{"formula": "monoclinic zirconia", "sg": "P21/c", "case": "iron on the zirconium site, most favourable atomic arrangement for each defect charge", "xc": "r²SCAN", "remark": "the supercell may bias an open shell's anisotropy; not checked against measurements", "∂E^f/∂ε_biax, (001) plane, tensile ε > 0, q = -1, EF = VBM [meV/%]": 46, "formation energy strain slope, uniaxial tension ∥ [100], q = -1, EF − E_VBM = 0 [meV/%]": -24}
{"formula": "α-cristobalite SiO2(101) with 4.9 single silanols per nm²", "case": "reaction O-Co(C5H5)* + H2O → O-Co(OH)* + CpH (co-reactant's ligand exchange; following O-H* + CoCp2 → O-Co(C5H5)* + CpH; the grafted Co is bonded to one O and one OH of the surface), 1.63 nm² cell", "xc": "transition-state theory on RPBE//r2SCAN+rVV10", "remark": "r2SCAN+rVV10 missed its lab check on barriers; a spin crossing wasn't calculated; its electronic state is in doubt; the products lie above the transition state; the reference surface isn't in its lowest form; the reference surface relaxed to a lower form", "log10 k_ads→TS (k in s⁻¹) at 100 °C": -2.7, "log10 k_ads→TS (k in s⁻¹) at 200 °C": 0.7, "log10 k_ads→TS (k in s⁻¹) at 300 °C": 2.9, "log10 k_ads→TS (k in s⁻¹) at 400 °C": 4.5}
{"formula": "monoclinic gallium oxide", "case": "defect pair of carbon on the oxygen site and nitrogen on the oxygen site, charge 0, spin 1/2, on the O site with 3 Ga at a mean 1.87 Å and the O site with 3 Ga at a mean 1.87 Å, about Cs symmetry, nucleus: N with 1 C at 1.43 Å and 3 Ga at 1.97 to 2.06 Å, part of the defect, 1.43 Å from the atom with the most spin", "xc": "r2SCAN on HSE06 geometries", "remark": "this charge is never the stable one; the sign means little, as η is near 1", "¹⁴N quadrupole coupling constant e²qQ/h [MHz]": -1.85}
{"formula": "Ru at the Σ13(510)[001] symmetric tilt GB in bcc Mo", "case": "taking the place of molybdenum atoms, 1.32 solute atoms per square nanometre", "xc": "LAK + Landauer transport", "remark": "the same calculation in r2SCAN missed its lab check on pure metals' clean boundaries; may not be converged", "change in specific resistance relative to the clean grain boundary [fΩ m²]": -0.015, "ASR (area-specific resistance) [fΩ m²]": 0.610, "mean electron reflectivity [%]": 42.1, "Landauer conductance per unit area [×10¹⁵ S/m²]": 0.6900}
{"formula": "gas-phase reaction InHF2 → InF2 + H", "xc": "CCSD(T)//PBE0-D3(BJ)", "remark": "not checked against measurements", "bond dissociation enthalpy (BDE) at 298 K [kJ mol⁻¹]": 291.2}
{"formula": "β-silicon carbide", "case": "hydrogen at an interstitial site, charge -1, defect conc. 1E20 cm-3, w/o free-carrier scattering", "xc": "HSE06 (partly with r2SCAN force constants) + T-matrix and Boltzmann transport", "remark": "the same calculation in r2SCAN missed its lab check on dopants that give free carriers; the defect's scattering is probably a little low", "avg. phonon-defect relaxation rate 1/τ_def (f = 2 THz) [ns⁻¹]": 0.064, "avg. phonon-defect relaxation rate 1/τ_def (f = 3 THz) [ns⁻¹]": 0.37, "avg. phonon-defect relaxation rate 1/τ_def (f = 4 THz) [ns⁻¹]": 1.4, "avg. phonon-defect relaxation rate 1/τ_def (f = 6 THz) [ns⁻¹]": 25, "avg. phonon-defect relaxation rate 1/τ_def (f = 8 THz) [ns⁻¹]": 130, "avg. phonon-defect relaxation rate 1/τ_def (f = 12 THz) [ns⁻¹]": 45}
{"formula": "bixbyite indium oxide", "sg": "Ia-3", "case": "oxygen self-interstitial, charge -1, spin 1/2, about C1 symmetry, nucleus: In with 7 O at 2.14 to 2.38 Å, 2.38 Å from the atom with the most spin", "xc": "HSE", "remark": "this charge is never the stable one", "e²Qq/h of ¹¹⁵In [MHz]": 166, "ηQ": 0.53, "N↑ − N↓ in the atom's Voronoi cell [electrons]": 0.001, "local s-channel spin population (PAW-sphere projection) [electrons]": -0.006, "net p-electron spin within the atom's projector augmented-wave sphere [electrons]": -0.002, "d-orbital spin population in the atom's PAW sphere [electrons]": 0.006}
{"formula": "a-In-Ga-O (cation ratio In:Ga = 3:1)", "case": "Ga atom (bonded to 5 O; 3.12 Å from the defect) at an O vacancy (charge +2; the missing O was bonded to 3 In and 1 Ga; nearest metals In at 2.2 Å, Ga at 2.3 Å, In at 2.3 Å, In at 2.8 Å and Ga at 3.1 Å)", "xc": "r²SCAN", "remark": "not checked against measurements; a learned potential made the glass; without the cell's charged background, about 0.2 eV higher per unit of positive charge; with the core hole its sign may differ", "Ga 1s BE shift (initial state only) vs. mean Ga BE of the defect-free film [eV]": 0.27, "initial-state Ga 1s core-level shift (CLS) from the same atom's binding energy in the pristine structure [eV]": -0.01}
{"formula": "the aqueous oxidation of the Ge-H bond of GeH(GeH3)(OH)-H (a cluster model of germanium) by H2O2", "case": "3 further explicit waters, etchant at 1 mol/L, one-step oxidation", "xc": "ωB97M-V/SMD//B3LYP-D4", "remark": "this method missed its lab check; probably too high, as this functional overestimates saddles with a long O-O bond", "electronic energy of the transition state relative to the separated reactants (Ge-O forms, H-O forms, Ge-H breaks, O-O breaks and 4 H transfers) [kJ/mol]": 112.5}
{"formula": "process TiH2Cl(g) + e⁻ → TiHCl(g) + H⁺(g) + 2e⁻", "xc": "r2SCAN-D4//ωB97X-D3(BJ)", "remark": "not checked against measurements", "thermochemical onset at 0 K [eV]": 16.15}
{"formula": "α-alumina", "sg": "R-3c", "case": "tungsten at an interstitial site, growth conditions chosen to minimise the dopant's formation energy, W chemical potential 0 eV referenced to the element", "xc": "r2SCAN with HSE06 band edges", "remark": "a lower state may be missing; not checked against measurements", "formation energy in the +2 charge state with the Fermi level at the valence band maximum [eV]": 2.19, "formation energy in the +1 charge state with the Fermi level at the valence band maximum [eV]": 7.72, "formation energy in the 0 charge state with the Fermi level at the valence band maximum [eV]": 14.03, "formation energy in the -1 charge state with the Fermi level at the valence band maximum [eV]": 21.49, "formation energy in the -2 charge state with the Fermi level at the valence band maximum [eV]": 28.47}
{"formula": "adsorbate-free Co (0001) facet", "case": "S atom (in C2H5S; bonded to C, and to 3 Co of the surface) of the adsorbed product of the step EtSH → SEt* + H* (EtSH dissociates at a bond to H), at a coverage of 1.19/nm²", "xc": "PBEsol ΔSCF on r2SCAN+rVV10 geometries", "remark": "its lab check passed, but had no case like this; the product may have lower forms", "S 2p3/2 XPS peak position on a Fermi-referenced binding-energy scale calibrated with one measured line [eV]": 162.28}
{"formula": "SiO2/Si0.75Ge0.25(110) strained to Si", "case": "O atom (bonded to 2 Si at 1.63 to 1.67 Å with an angle of 127°; 3.2 Å from the defect's centre; 0.9 Å into the amorphous SiO2 from the interface) at a Si dangling bond (backed by two Si and one Ge) (charge 0; spin moment 1 μB; 0.9 Å into the Si0.75Ge0.25 from the interface) in a stack", "xc": "r2SCAN ΔSCF on HSE06 geometries", "remark": "atoms' shifts narrowly missed their lab check; one small model of the interface; the mean of any spin-split line", "XPS binding-energy shift of O 1s from the same atom's defect-free value [eV]": -0.01}
{"formula": "wurtzite polymorph of AlN with P substituting for 2.08 of every 100 anions", "case": "no external stress, supercell composition Al48PN47", "xc": "r2SCAN+rVV10", "remark": "this method missed its lab check", "electromechanical coupling coefficient k_t² [%]": 6.7}
{"formula": "a-In-Zn-O (cation ratio In:Zn = 5:1)", "case": "O atom (bonded to 1 In and 2 Zn; 1.65 Å from the defect) at interstitial H (charge +1; as a hydroxyl; nearest metals Zn at 2.2 Å, In at 2.5 Å, In at 2.5 Å, Zn at 2.7 Å and In at 2.8 Å)", "xc": "HSE06 on r2SCAN geometries", "remark": "such values missed their lab check; a learned potential made the glass", "¹⁷O quadrupolar coupling constant C_Q [MHz]": -3.94}
{"formula": "gas-phase reaction WO2(OiPr)2 → WO2(OH)(OiPr) + propene", "xc": "PBE0-D3(BJ)", "remark": "not checked against measurements", "reaction enthalpy at 298 K [kJ mol⁻¹]": 83.6, "molar reaction entropy Δ_rS_m at 298 K and 1 bar [J/(mol K)]": 186}
{"formula": "diamond-cubic Ge", "sg": "Fd-3m", "case": "interstitial H next to interstitial H, at the measured lattice, charge 0, Cs symmetry, local vibrational mode: the highest of 4, mainly a stretch of H-H", "xc": "GGA-PBEsol", "remark": "the cell may be too small", "harmonic wavenumber for a supercell of 64 lattice sites with single-k-point sampling [cm⁻¹]": 3687}
{"formula": "gas-phase reaction SiH3Br → SiHBr + H2", "xc": "ωB97M-V//PBE0-D3(BJ)", "remark": "this method missed its lab check on main-group barriers", "ΔH‡ at 298 K for one step [kJ mol⁻¹]": 255.4}
{"formula": "one Pt adatom on pseudomorphic 2 ML Pt/Ru(0001)", "xc": "RPBE", "remark": "not checked against measurements; the added element's arrangement is assumed", "Ed (hopping, easiest direction) [eV]": 0.227}
{"formula": "interstitial H in amorphous InGaZnO4 (cooled at 270 K/ps)", "case": "168-atom sample no. 3", "xc": "DD-PBE0", "remark": "a learned potential made the glass; not checked against measurements", "(+1/-1) CTL below the CBM (minimum-energy site for each charge, hydridic H only at -1) [eV]": -0.61, "E_CBM − ε(+1/-1), each charge state in its own ground-state site [eV]": -0.33}
{"formula": "otherwise Cl-covered Si(001)-2×1", "case": "reaction Cl* + H* → HCl(g) (recombinative desorption) at the two atoms of one dimer (Si-Cl and Ge-H), 2.36 nm² cell", "xc": "ωB97M-V//r2SCAN+rVV10 with a CCSD(T) cluster correction", "remark": "r2SCAN+rVV10 missed its lab check on barriers", "activation barrier [eV]": 2.25, "energy barrier of the reverse surface reaction, from adsorbed products [eV]": 0.13, "effective energy barrier including the desorption step (largest climb from any state to any later state) [eV]": 2.65}
{"formula": "the gas-phase dissociation TiH(NHMe)3 → TiH(NHMe)2 + NHMe", "xc": "r2SCAN-D4//ωB97X-D3(BJ)", "remark": "not checked against measurements", "bond dissociation energy (BDE) at 0 K [eV]": 3.62}
{"formula": "perovskite SrTiO3 with 1 Zr for Ti in 4 formula units", "case": "stress-free", "xc": "GGA-PBEsol", "remark": "not checked against measurements", "energy of formation from the perovskites, 0.75 SrTiO3 + 0.25 SrZrO3 [meV per formula unit]": 56.7}
{"formula": "silicon vacancy close to the Si(001)/Si3N4 interface", "case": "site with 4 bonded Si neighbours, 2.5 Å into Si from interface 2", "xc": "HSE", "remark": "one site in one model; one charge is only metastable; includes a wider rearrangement of the stack; not converged with the cell's size; this method missed its lab check", "unrelaxed charge transition level (0 → -1, initial-state geometry) with respect to the valence band top of Si [eV]": 1.30, "Franck-Condon shift in the final state of the 0 → -1 charge transition [eV]": 0.16, "unrelaxed charge transition level (-1 → 0, initial-state geometry) with respect to the valence band top of Si [eV]": 0.87, "Franck-Condon shift in the final state of the -1 → 0 charge transition [eV]": 0.27, "ΔQ = (Σ mi ΔR_i²)^½ between charge states 0 and -1 [amu^½ Å]": 1.3}
{"formula": "CH3 adsorbed on Rh(111) precovered with 4.0 CH per nm²", "case": "1.01 nm² cell", "xc": "rev-vdW-DF2", "remark": "this method missed its lab check on clean surfaces", "surface binding energy of the adsorbate, Eb (negative if bound) [eV]": -2.04, "shift in adsorption energy vs. the clean surface (positive if weaker) [eV]": 0.09}
{"formula": "HF attack with Si–N bond breaking at the Si(NH2)2-NH site of a Si(NH2)2NH(SiH2NH) ring cluster representing silicon nitride in aqueous medium", "case": "explicit solvation by 3 further H2O, 1 mol dm⁻³ etchant, by an associative mechanism", "xc": "r2SCAN-D4/SMD//B3LYP-D4", "remark": "this method missed its lab check; the change with temperature is unreliable; probably overstates the barrier, as another protonated group would leave first; ωB97M-V's Si-N barriers are far below those from measured etch rates", "log10 of the Eyring rate constant per bond (s⁻¹) at 80 °C and 1 M etchant": 10.4}
{"formula": "Ce-doped tetragonal ZrO2 (P42/nmc) with 6.25% of the cation sites substituted", "case": "epitaxially strained to the (001) plane of the polar phase at -3% biaxial strain, in its own lowest-energy orientation, single Zr30Ce2O64 SQS", "xc": "GGA-PBEsol", "remark": "not checked against measurements", "shortest axis of the pseudocubic unit cell [angstrom]": 4.925, "intermediate pseudocubic lattice constant [angstrom]": 5.115, "longest pseudocubic lattice constant [angstrom]": 5.236}
{"formula": "atomic fluorine incorporated interstitially just below the Si-terminated (111) facet of CoSi2", "case": "F coverage 4.0 atoms/nm² (2 per cell), most weakly bound atom at its most stable subsurface site within 2.58 Å of the surface, the rest staying adsorbed", "xc": "r2SCAN+rVV10 on rescaled rev-vdW-DF2 geometries", "remark": "the same calculation in rev-vdW-DF2 missed its lab check on pure metals; the thin clean slab is slightly more stable with its upper planes slid; metastable, as a structure with a displaced host atom lies lower", "relative energy (on-surface fluorine taken as zero) [eV]": 3.69}
{"formula": "the aqueous cleavage of the Si-N bond of Si(CH3)2(NH2)-NHSiH3 (a cluster model of SiCN) by water (helped by H3PO4)", "case": "3 further explicit waters, etchant at 1 mol/L, associative path", "xc": "ωB97M-V/SMD//B3LYP-D4", "remark": "this method missed its lab check", "G(product complex) − G(separated reactants) at 25 °C [kJ mol⁻¹]": -36.9}
{"formula": "SiH2(GeH3)-H in water", "case": "dash indicates the target bond, before onset of attack", "xc": "B3LYP-D4/C-PCM", "length of the Si–H bond to the leaving group [angstrom]": 1.486}
{"formula": "BaTiO3 (perovskite, 8 f.u.) with 1 Sc-for-Ti and 1 Ta-for-Ti substitutions", "case": "energetically most favorable arrangement found, stress-free monoclinic cell (Cm)", "xc": "DD-PBE0 on r2SCAN+rVV10 geometries", "remark": "not checked against measurements", "calculated energy band gap [eV]": 3.65}
{"formula": "amorphous In-Ga-Zn-O (In:Ga:Zn = 1:3:2)", "case": "Ga atom (bonded to 4 O; 3.61 Å from the defect) at an O vacancy (charge +2; the missing O was bonded to 2 In, 1 Ga and 1 Zn; nearest metals In at 2.1 Å, Ga at 2.2 Å, Zn at 2.5 Å, Zn at 3.6 Å and In at 3.6 Å)", "xc": "r²SCAN", "remark": "such values missed their lab check; a learned potential made the glass", "⁷¹Ga C_Q [MHz]": 9.4, "asymmetry parameter η of the electric field gradient tensor": 0.70}